Computed values

formula & space group & system & functional & volume [Å³/atom] \\
\hline
Pb$_2$BiTaO$_6$ & Pmm2 & - & rev-vdW-DF2 & 17.0 \\
Hg$_6$ZnSeTe$_6$ & R3m & biaxially strained by -1% in the (0001) plane & PET-OMAD-S (machine-learned potential) & 32.4 \\